At the DFT (PBEsol) level, ferroelectric lithium metaniobate (space group R3c) (relaxed from R3c) (remark: doubtful: it includes the strain energy of another functional's geometry) shows a relative total energy (R-3c phase taken as zero) of -32.91 meV per atom. According to vdW-DF-cx, cubic LaGaO3 (lanthanum gallium oxide) (space group Pm-3m) has a relative total energy (R-3c phase taken as zero) of 48.03 meV per atom.